First-principles data

r2SCAN predicts that a Fe atom occupying a Pd lattice site (13-fold site) in Pd6Sn2Te (palladium tin telluride) (P-62m) (1 out of 18) has a unit-cell parameter a of 7.449 Å, a c lattice constant of 3.231 Å, an average distance from the impurity site to the 13 nearest atoms of 2.954 Å and a ΔV_atom/V_atom of -0.148 %.